First-principles data

According to r2SCAN+rVV10, an inhibitor layer of butanethiol (bound by BuSH → C4H9S* + ½ H2) on clean Ru(0001) (1.57 nm² surface unit cell, packing density 0.6 molecules/nm²) has a work function of 4.41 eV.
According to PBEsol on rescaled r2SCAN geometries, an excess hydrogen atom in a-Mo2C (single cell, highest saddle point on the lowest-barrier percolation path, Mo neighbors at 1.75, 1.80 and 1.81 Å, no ZPE correction) (remark: not checked against measurements; for H in metallic glasses such barriers are mostly above the measured ones; a learned potential made the glass) has an E_a,perm (per atom, vs. H2 gas) of 0.54 eV and a diffusion activation energy of 0.84 eV.
According to ωB97M-V//PBE0-D3(BJ), the gas-phase reaction CH3C(CH3)NCCH → CH3C(CH2)NCCH + H has a ΔH_298K of reaction of 362.5 kJ mol⁻¹.
At the r2SCAN ΔSCF on r2SCAN+rVV10 geometries level, a C atom (in C13H17Hf; bonded to H, 2 C and Hf; one of 8 alike) of the adsorbed product of the step O-H* + Hf(MeCp)2Me(OMe) → O-Hf(MeCp)2Me* + MeOH on hydroxylated monoclinic HfO2(-111), with 2.3 terminal OH and 2.3 bridging OH per nm² (coverage 0.76 per nm²) (remark: not checked against measurements; the product may have lower forms) shows a core-level C 1s binding-energy shift (relative to C bonded to H, 2 C and Hf in gaseous Hf(MeCp)2Me(OMe), 1.42, 1.42 and 2.50 Å from its heavy neighbours) of -0.25 eV, an initial-state part of the C 1s shift (relative to C bonded to H, 2 C and Hf in gaseous Hf(MeCp)2Me(OMe), 1.42, 1.42 and 2.50 Å from its heavy neighbours) of 0.60 eV and a final-state (screening) part of the C 1s shift (relative to C bonded to H, 2 C and Hf in gaseous Hf(MeCp)2Me(OMe), 1.42, 1.42 and 2.50 Å from its heavy neighbours) of -0.85 eV.
According to hybrid DFT (HSE06), a vacancy of Al next to a vacancy of O in theta-Al2O3 in C2/m (charge 0, spin 1/2, on the Al site with 4 O at a mean 1.77 Å and the O site with 3 Al at a mean 1.83 Å, about Cs symmetry, nucleus: Al with 6 O at 1.85 to 2.04 Å, 1.89 Å from the atom with the most spin, mean of 2 alike) (remark: the isotropic part lacks core polarization) has a principal ²⁷Al hyperfine coupling of smallest magnitude of -22.2 MHz, a principal ²⁷Al hyperfine coupling of second-largest magnitude of -25.8 MHz and a largest-magnitude principal component of A(²⁷Al) of -26.0 MHz.
According to RPBE//r2SCAN+rVV10, the reaction Co(OCH3)* + Cl* → Co vacancy + CoCl(OCH3)(g) at a top Co atom (originally bonded to 5 Cl) on CoCl2(10-14) (1.49 nm² cell) (remark: not checked against measurements) has an energy cost of releasing the etch product from the surface into the gas phase of 0.82 eV.
According to RPBE + dilute-defect thermodynamics, ZrAl in Cmcm, No. 63 (0.2 at.% Al-rich) (remark: the same calculation in r2SCAN missed its lab check on diffusion in compounds; a lower path may exist) has a Q_eff for a-axis diffusion via divacancies at 300 °C, E_f + E_m of 4.95 eV.
According to DFT (r2SCAN), B on Ga's site next to F on N's site in wurtzite GaN in P63mc (charge +2, Cs symmetry, local vibrational mode: the 2nd highest of 9) has a harmonic vibrational frequency shift on substituting ¹⁰B for the defect's ¹¹B of 30.6 cm-1.
According to PBE0-D3(BJ)//ωB97X-D3(BJ), the gas-phase ion-pair formation e⁻ + SeH(SMe) → SeH⁻ + SMe⁺ + e⁻ (remark: not checked against measurements) has a thermodynamic threshold (T = 0 K) of 9.39 eV.
At the r2SCAN ΔSCF on r2SCAN+rVV10 geometries level, a surface In atom (bonded to 3 O; 0.9 Å below the adsorbate-free surface's top heavy atom) beside reacted AlMe2Cl (split into CH3AlCl (on O) and CH3 (on O)) on bare, unpassivated amorphous InGaZnO4 (areal coverage of 0.86 per square nanometer) (remark: its lab check passed, but had no case like this; one small patch, and a learned potential made the glass; other products may be lower) shows a ΔE_B(In 3d5/2) relative to the substrate line of 0.57 eV, an initial-state contribution to the In 3d5/2 core-level shift relative to the substrate peak of 0.76 eV and a final-state contribution to the In 3d5/2 core-level shift relative to the substrate peak of -0.19 eV.
At the ωB97X-D3(BJ) level, the product complex of the gas-phase protolysis Mo(CH2CHCH2)Cp(CO)2 + HCl → Mo(CH2CHCH2)Cl(CO)2 + CpH (singlet) shows a r_H–C (bond formed during the reaction) of 1.10 Å and a MBO(H–C) for the bond formed during the reaction of 0.94.
According to PBEsol on rescaled r2SCAN geometries, the V_Au–Cl complex in AuAl2 in Fm-3m, No. 225 (Cl adjacent to 8 Al, relative to the defect-free crystal and gas-phase Cl2, pure Au as reservoir for the removed Au) (remark: not checked against measurements; it has a very soft mode at the vacancy, so its vibrations are rough) has a solution energy including r2SCAN zero-point energy of 2.50 eV.